[r²SCAN+D3(BJ)] trigonal NbV2Se4Te2 (P3m1), non-spin-polarized: mean density of states in a window of roughly ±0.2 eV centred on E_F = 1.280 states/eV per atom
[r2SCAN] AgIrCu2Al2 (Fmm2), on the lattice of RuIrCu2Al2: mean density of states in a window of roughly ±0.2 eV centred on E_F = 0.304 states/eV per atom
[LDA] trigonal Sc2GeSe (P3m1), with the lattice vectors of Sc2GeTe: mean density of states in a window of roughly ±0.2 eV centred on E_F = 0.575 states/eV per atom
[LDA] monoclinic BaSbAs2 (C2/m), [010]–[100] shear strain: +2.25%: mean density of states in a window of roughly ±0.2 eV centred on E_F = 0.112 states/eV per atom
[LDA] Ni2Ga2Se5 (P-3m1): mean density of states in a window of roughly ±0.2 eV centred on E_F = 0.369 states/eV per atom, polycrystalline shear modulus in the Voigt-Reuss-Hill approximation = 24.31 GPa, VRH Young's modulus = 62.50 GPa, single-crystal elastic constant C11 = 119.8 GPa, single-crystal elastic constant C12 = 41.92 GPa, single-crystal elastic constant C13 = 21.49 GPa
[r2SCAN] tetragonal CaPt3B (P4mm): mean density of states in a window of roughly ±0.2 eV centred on E_F = 0.319 states/eV per atom
[AM05] Y2PdZn (P4/mmm): mean density of states in a window of roughly ±0.2 eV centred on E_F = 0.651 states/eV per atom, Fermi-surface average of v_F = 4.325 10⁵ m/s
[LDA] cubic AgAuSn (F-43m): mean density of states in a window of roughly ±0.2 eV centred on E_F = 0.357 states/eV per atom, Fermi-surface average of v_F = 11.47 10⁵ m/s, polycrystalline shear modulus in the Voigt-Reuss-Hill approximation = 9.86 GPa, VRH Young's modulus = 28.66 GPa, single-crystal elastic constant C11 = 111.2 GPa, single-crystal elastic constant C12 = 98.91 GPa
[PBEsol] cubic IrIn4 (Im-3m) (remark: doubtful): mean density of states in a window of roughly ±0.2 eV centred on E_F = 0.824 states/eV per atom
[OFR2] tetragonal Nb2Ru3 (I4/mmm): mean density of states in a window of roughly ±0.2 eV centred on E_F = 0.749 states/eV per atom
[vdW-DF3-opt2] tetragonal Pb2Ti2O5 (P4/mmm): mean density of states in a window of roughly ±0.2 eV centred on E_F = 0.339 states/eV per atom
[MS-PBEl] tetragonal NbZn2 (I4/mmm): mean density of states in a window of roughly ±0.2 eV centred on E_F = 0.295 states/eV per atom, Fermi-surface average of v_F = 6.935 10⁵ m/s
[r2SCAN] Mo3Co3Cu (R3m): mean density of states in a window of roughly ±0.2 eV centred on E_F = 0.801 states/eV per atom, spin polarization P close to the Fermi level = -24.23 %, maximum local spin moment = 1.722 Bohr magnetons
[LDA] In2B2P3As (P3m1) (remark: doubtful): mean density of states in a window of roughly ±0.2 eV centred on E_F = 0.407 states/eV per atom
[r2SCAN] rhombohedral BaTaP2 (R-3m): mean density of states in a window of roughly ±0.2 eV centred on E_F = 0.551 states/eV per atom, Fermi-surface average of v_F = 4.313 10⁵ m/s
[PBEsol] trigonal In4NPSb2 (P3m1): mean density of states in a window of roughly ±0.2 eV centred on E_F = 0.203 states/eV per atom
[WC] Ti3Co5Al2 (P4/mmm), +2.4% biaxial strain in the (001) plane: mean density of states in a window of roughly ±0.2 eV centred on E_F = 0.848 states/eV per atom, spin polarization P close to the Fermi level = 0.56 %, maximum local spin moment = 0.080 Bohr magnetons
[HSE06] monoclinic Au6In2Ge (C2/m), with the lattice vectors of Au6In2Ag: mean density of states in a window of roughly ±0.2 eV centred on E_F = 0.285 states/eV per atom
[MS1] B1-molybdenum mononitride: mean density of states in a window of roughly ±0.2 eV centred on E_F = 0.824 states/eV per atom, Fermi-surface average of v_F = 6.096 10⁵ m/s, energy difference ΔE with respect to the P63/mmc phase = 434.4 meV/atom
[PBEsol] tetragonal CuAl8 (I4/mmm), (001)-plane biaxial strain: +2%, cell clamped out of plane: mean density of states in a window of roughly ±0.2 eV centred on E_F = 0.347 states/eV per atom, average in-plane stress (tensile positive) = 4.051 GPa
[r2SCAN] CrCu3 (Pmmn), +2% biaxial strain in the (001) plane: mean density of states in a window of roughly ±0.2 eV centred on E_F = 0.431 states/eV per atom, maximum local spin moment = 3.637 Bohr magnetons
[HSE06] tetragonal AgSe (I4/m), uniaxially strained by -2.4% along [001]: mean density of states in a window of roughly ±0.2 eV centred on E_F = 0.274 states/eV per atom
[r2SCAN] trigonal Fe3Co2 (P-3m1), -3% (0001) biaxial strain: mean density of states in a window of roughly ±0.2 eV centred on E_F = 0.303 states/eV per atom, spin polarization P close to the Fermi level = -45.03 %, maximum local spin moment = 2.978 Bohr magnetons
[PBEsol] TaNb2C (Cmmm): mean density of states in a window of roughly ±0.2 eV centred on E_F = 0.545 states/eV per atom, Fermi-surface average of v_F = 3.944 10⁵ m/s